First-principles data

At the r2SCAN level, Be at an interstitial site in Ir2Co13 (space group P-1, no. 2) shows a binding energy of a single interstitial Be atom of -1.41 eV, a volume change on inserting one Be atom of 6.8 Å³ and a change in total cell magnetisation on addition of one beryllium atom of -0.92 Bohr magnetons.
At the r2SCAN+rVV10 level, Be at an interstitial site in Zn4MgTe5 (space group P3m1, no. 156) (remark: with the framework broken) shows a binding energy of a single interstitial Be atom of -2.39 eV.
According to r2SCAN, Be at an interstitial site in Zr5HfN4 (space group C2/m, no. 12) has a binding energy of a single interstitial Be atom of -0.58 eV, a volume change on inserting one Be atom of 9.1 Å³ and a change in total cell magnetisation on addition of one beryllium atom of 0.00 Bohr magnetons.
At the r2SCAN level, interstitial Be in Zr2InN (space group P63/mmc) shows a binding energy of a single interstitial Be atom of -1.33 eV, a volume change on inserting one Be atom of 4.6 Å³ and a change in total cell magnetisation on addition of one beryllium atom of 0.00 Bohr magnetons.
According to r2SCAN, interstitial Be in Zr5Ga2C3 (space group R-3m) has a binding energy of a single interstitial Be atom of 0.68 eV, a volume change on inserting one Be atom of 0.7 Å³ and a change in total cell magnetisation on addition of one beryllium atom of 0.00 Bohr magnetons.
At the r2SCAN level, Be at an interstitial site in TiZr2N (space group Immm, no. 71) shows a binding energy of a single interstitial Be atom of -1.44 eV, a volume change on inserting one Be atom of 9.8 Å³ and a change in total cell magnetisation on addition of one beryllium atom of 1 Bohr magnetons.
At the r2SCAN level, Be at an interstitial site in FeThAsN (space group P4/nmm, no. 129) (remark: may include the filling of a band) shows a binding energy of a single interstitial Be atom of -1.62 eV.
According to r2SCAN, Be at an interstitial site in monoclinic Nb6C5 has a binding energy of a single interstitial Be atom of -1.57 eV, a volume change on inserting one Be atom of 5.2 Å³ and a change in total cell magnetisation on addition of one beryllium atom of 0.00 Bohr magnetons.
According to r2SCAN+rVV10, Be at an interstitial site in Cd5Te4Se (space group P3m1, no. 156) (remark: with one Cd atom pushed out of its site, with the framework broken) has a binding energy of a single interstitial Be atom of -1.60 eV.
At the r2SCAN level, Be at an interstitial site in TiHf2N3 (space group I4/mmm, no. 139) shows a binding energy of a single interstitial Be atom of -4.65 eV, a volume change on inserting one Be atom of 8.2 Å³ and a change in total cell magnetisation on addition of one beryllium atom of 0.00 Bohr magnetons.
According to r2SCAN, Be at an interstitial site in MoW7 (space group Im-3m, no. 229) has a binding energy of a single interstitial Be atom of -4.23 eV, a volume change on inserting one Be atom of 10.9 Å³ and a change in total cell magnetisation on addition of one beryllium atom of 0.00 Bohr magnetons.
At the r2SCAN level, interstitial Be in Pd2Si (space group P-62m) (remark: with the framework broken) shows a binding energy of a single interstitial Be atom of 0.10 eV.
At the r2SCAN level, Be at an interstitial site in GaHf4C2 (space group Cmcm, no. 63) shows a binding energy of a single interstitial Be atom of -2.04 eV, a volume change on inserting one Be atom of 6.8 Å³ and a change in total cell magnetisation on addition of one beryllium atom of 0.00 Bohr magnetons.
According to r2SCAN, Be at an interstitial site in PdMg4Y (space group Pmma, no. 51) has a binding energy of a single interstitial Be atom of -1.06 eV, a volume change on inserting one Be atom of 8.8 Å³ and a change in total cell magnetisation on addition of one beryllium atom of 0.00 Bohr magnetons.
According to r2SCAN, Be at an interstitial site in Sr2GeO4 (space group Pna21, no. 33) (remark: with the framework broken) has a binding energy of a single interstitial Be atom of -0.54 eV.